A (100) surface slab of GeO₂ (t ≈ 11 Å, outermost O atoms replaced with Te) was studied in DFT (PBEsol), where its E_vac − E_F equals 5.4 eV.